DFT results

At the PBE+D3(BJ) level, orthorhombic tridymite (silica) in #20 (+1.5% uniaxial strain parallel to [100]) shows a strain energy E_s of 0.233 meV atom⁻¹ and a stress along the uniaxial loading direction (positive for tension) of 0.831 GPa.

At the PBEsol level, cubic barium stannate in #221 (-1.5% uniaxial strain parallel to [110]) shows a strain energy E_s of 2.521 meV atom⁻¹ and a stress along the uniaxial loading direction (positive for tension) of -3.743 GPa.

At the PBE level, ordered Sc0.6Al0.4N in #166 (+1% equibiaxial strain in (11-20)) shows a strain energy E_s of 3.007 meV atom⁻¹ and a mean in-plane stress (negative in compression) of 4.775 GPa.

According to Stillinger-Weber (force field), ordered Hg0.5Zn0.5Se in #156 (+0.8% equibiaxial strain in (10-10)) has a strain energy E_s of 0.940 meV atom⁻¹ and a mean in-plane stress (negative in compression) of 0.749 GPa.

At the MACE-MPA-0 (machine-learned potential) level, FeMnLaGe2 in #119 (uniaxial strain ∥ [110]: +4.5%, transverse dimensions constant) shows a strain energy E_s of 13.53 meV atom⁻¹ and a stress along the uniaxial loading direction (positive for tension) of 4.909 GPa.

At the GFN1-xTB (tight binding) level, wurtzite GaN in P63mc (-1.5% biaxial strain in the (0001) plane) shows a strain energy E_s of 4.046 meV atom⁻¹ and a mean in-plane stress (negative in compression) of -3.384 GPa.

According to r2SCAN, ordered Zr0.25Ti0.75O2 in #21 ((010)-plane biaxial strain: +2.4%, cell clamped out of plane) has a strain energy E_s of 20.13 meV atom⁻¹ and a mean in-plane stress (negative in compression) of 10.39 GPa.

According to PBE, AgLi4F5 in #12 (+0.75% equibiaxial strain in (001)) has a strain energy E_s of 0.369 meV atom⁻¹ and a mean in-plane stress (negative in compression) of 0.710 GPa.

According to MACE-MPA-0 (machine-learned potential), Sn2Cu3Co3 in #25 (uniaxial strain ∥ [010]: -2.25%, transverse dimensions constant) has a strain energy E_s of 4.344 meV atom⁻¹ and a stress along the uniaxial loading direction (positive for tension) of -4.772 GPa.

According to MACE-MPA-0 (machine-learned potential), PbZrBa2O6 in #225 ((111)-plane biaxial strain: +2%, cell clamped out of plane) has a strain energy E_s of 11.34 meV atom⁻¹ and a mean in-plane stress (negative in compression) of 5.462 GPa.

At the PET-OMAD-S (machine-learned potential) level, Pb4C3Ge in #115 ((001)-plane biaxial strain: +3%, cell clamped out of plane) shows a strain energy E_s of 17.14 meV atom⁻¹ and a mean in-plane stress (negative in compression) of 4.062 GPa.

At the PET-OMat-S (machine-learned potential) level, MoNb in #65 (+3% equibiaxial strain in (100)) shows a strain energy E_s of 31.65 meV atom⁻¹ and a mean in-plane stress (negative in compression) of 9.784 GPa.